Computed values

Task: estimate the PBE result for a 2D sheet of Pt4 S4 Se1 Te3 (remark: doubtful).
Answer: CBM depth below vacuum 3.87 eV

Q: What does PBEsol give for a sheet of ScAsSe2Te (remark: doubtful)?
A: The CBM depth below vacuum is 4.25 eV.

Task: estimate the r2SCAN result for a 2D sheet of Br1 Ge1 I1 (remark: doubtful).
Answer: CBM depth below vacuum 4.06 eV

Q: What does PBE0@PBE give for a sheet of MgSn2O3?
A: The CBM depth below vacuum is 2.04 eV.

Task: estimate the LAK result for a 2D sheet of Ga1 In5 Se4 Te2 (+3% biaxial strain in its plane) (remark: doubtful).
Answer: CBM depth below vacuum 4.40 eV

Task: estimate the PBEsol result for a 2D sheet of As1 In2 Sb1 Se3 Te3 (on the lattice of Ga2SbAsSe3Te3) (remark: doubtful).
Answer: CBM depth below vacuum 4.88 eV

Q: What does HSE06@PBE give for a sheet of In3Al2GaSe6 (+2.25% uniaxial strain along a shortest lattice vector) (remark: doubtful)?
A: The CBM depth below vacuum is 4.35 eV.

Task: estimate the r2SCAN result for a 2D sheet of S3 Sb2.
Answer: CBM depth below vacuum 4.06 eV

Task: estimate the PBE+D3 result for a sheet of Cd2PCl (+0.8% uniaxial strain in its plane, at right angles to a shortest lattice vector) (remark: doubtful).
Answer: CBM depth below vacuum 4.37 eV

Task: estimate the rev-vdW-DF2 result for a sheet of PbP.
Answer: CBM depth below vacuum 4.90 eV

Task: estimate the rSCAN result for a 2D sheet of ordered Cd0.5Zn0.5Br2 (on the lattice of CdZnCl4).
Answer: CBM depth below vacuum 3.25 eV

Q: What does TPSS give for a 2D sheet of Al1 Cd1 In1 Se4?
A: The CBM depth below vacuum is 4.41 eV.